Calculated properties

A Ga_Ge center in Cr3GeC (space group Cmcm) (1 in 6) was studied in GGA-PBEsol (remark: doubtful), where its net spin moment of the cell equals 5.214 μB.
A neutral C_i center in Zr4NiGe (space group I422) (24-atom cell, from the pure elements) was studied in HSE06 hybrid DFT (remark: doubtful: it includes the strain energy of another functional's geometry), where its formation energy equals -0.50 eV.